Computed values

Crystal; System; Method; Remark; Shortest bond from adsorbate Si to surface Mo [Å]; Shortest bond from adsorbate H to surface Mo [Å]; Longest Si-H bond length within the adsorbate [Å]
adsorbed SiH3 on Si-terminated Mo3Si(110) carrying 17.7 pre-adsorbed Mo per nm²; cell cross-section 1.35 nm^2; rev-vdW-DF2; an adsorbed state may be short-lived; 3.00; 1.93; 1.62